the reaction Rh(EtCp)(chd)(g) + 13 NH3(g) → Rh(s) + 13 HCN(g) + 43/2 H2(g), chd: 1,3-cyclohexadiene by rev-vdW-DF2 (remark: this method missed its lab check, putting depositions too far uphill) -> reaction energy (electronic) 28.03 eV, Δ_rG at 200 °C, p_i = 1 bar for every gas 9.82 eV, Δ_rG at 300 °C, p_i = 1 bar for every gas 7.06 eV, Δ_rG at 400 °C, p_i = 1 bar for every gas 4.24 eV
atomic Cl adsorbed on a free sheet of graphene, coverage of 0.77 × 10¹⁴ cm⁻² by RPBE-D3//r²SCAN+rVV10 (remark: not checked against measurements) -> adsorption energy, negative when adsorption is favourable -0.93 eV, adsorption energy referenced to half a gas-phase Cl2 molecule 0.37 eV
CH3C(CH2)NH2(a) → CH2C(CH2)NH2(a) + H(a) on the Si-terminated (111) face of NiSi2 by harmonic transition-state theory on rev-vdW-DF2 (remark: this method missed its lab check on barriers) -> log10(k_f/s⁻¹) at 200 °C 7.5, log10(k_f/s⁻¹) at 300 °C 8.3, log10(k_f/s⁻¹) at 400 °C 8.9, log10(k_rev/s⁻¹) at 300 °C, per site at unit coverages 6.6, log10 of the probability of reaction per surface impingement from the gas at 300 °C -0.1
amorphous Al2O3 with 7.2 OH per nm², (dimethylamino)dimethyl(3,3,3-trifluoropropyl)silane adsorbed, 1.11 nm² cell, gas at 10 Pa by transition-state theory on optB88-vdW//r²SCAN+rVV10 (remark: not checked against measurements; one patch of a glass that a learned potential made; the slab has a lower form) -> common logarithm of the fraction of sites occupied by the intact molecule at equilibrium at 250 °C, disregarding reactions -3.1
gas-phase bond fission of MoOCl yielding MoO + Cl by r²SCAN-D4//ωB97X-D3(BJ) (remark: not checked against measurements) -> bond cleavage energy at 0 K 4.72 eV
iodine adatom at the silicon-terminated (112) face of tetragonal MoSi2 by rev-vdW-DF2 -> ΔZPVE on adsorption 0.01 eV, Bader charge on the adsorbate (net) -0.46 e, work-function difference between the surface with and without the adsorbate, one adsorbate per 1.24 nm² 0.27 eV, highest adsorbate normal-mode frequency (harmonic approximation) 132 cm^-1
cyclo[CH2CH2CH2CH2CHCH] adsorbed on Co(0001) by rev-vdW-DF2 -> shortest adsorbate-to-substrate C–Co bond distance 2.07 Å, shortest adsorbate-to-substrate H–Co bond distance 1.83 Å, adsorbate C–H bond length 1.14 Å, maximum C–C bond distance in the adsorbate 1.55 Å
m-hafnium dioxide, oxygen–hafnium divacancy, charge-state-specific ground-state geometry by HSE06 (remark: not checked against measurements) -> hydrostatic strain-induced shift in formation energy for charge state q = -2 at ΔV/V = -1.5%, with E_F at the valence band maximum 92 meV, hydrostatic strain-induced shift in formation energy for charge state q = -2 at ΔV/V = +1.5%, with E_F at the valence band maximum -78 meV, formation enthalpy change of the defect in charge state -2 with -2% equibiaxial strain in the (001) plane, Fermi energy at the valence-band edge 239 meV, formation enthalpy change of the defect in charge state -2 with +2% equibiaxial strain in the (001) plane, Fermi energy at the valence-band edge -313 meV, formation energy change ΔE_form at the VBM for defect charge -2 (uniaxial stress ∥ [100], -1% strain) 92 meV, formation energy change ΔE_form at the VBM for defect charge -2 (uniaxial stress ∥ [100], +1% strain) -103 meV
SiH3SiH2 adsorbed on the Si-terminated C54-TiSi2(111) surface precovered with 8.8 Si atoms/nm², 1.36 nm² of surface per periodic cell by rev-vdW-DF2 -> nearest-neighbor distance from adsorbate Si to surface Si 2.35 Å, maximum Si–H bond distance in the adsorbate 1.50 Å, Si–Si bond distance in the adsorbate 2.35 Å
CH2CHCHCCH2 adsorbed on Ni/Si-terminated NiSi(010) (axes b < a < c) by r²SCAN+rVV10//rev-vdW-DF2 (remark: the same calculation in rev-vdW-DF2 missed its lab check on binding energies) -> Gibbs free energy change on adsorption (harmonic) at 200 °C and 10 Pa -2.36 eV, Gibbs free energy change on adsorption (harmonic) at 300 °C and 10 Pa -2.04 eV, Gibbs free energy change on adsorption (harmonic) at 400 °C and 10 Pa -1.72 eV
bcc W(110)/F (3.5 atoms/nm²)/bcc W(110) interface, written bottom/top, parallel close-packed rows by PBEsol (remark: the same calculation in r2SCAN missed its lab check; an idealized interface; the parted faces rebuild) -> minimum work of separation 4.80 J m-2
charge-compensated Y/Gd co-doped polar orthorhombic HfO2 (Pca2_1) with Y on 6.25% and Gd on 6.25% of cation sites and vacancies on 3.12% of O sites, σ = 0, single SQS configuration, Hf28Y2Gd2O62 by LDA (remark: not checked against measurements) -> a 5.195 Å, unit-cell parameter b 5.019 Å, c-axis lattice constant 5.066 Å